Simulation summary

Crystal	Space group	Functional	Volume [Å³ per atom]
Ba2 Cr4 O11 Tb2	No. 65	PBE+U	12.7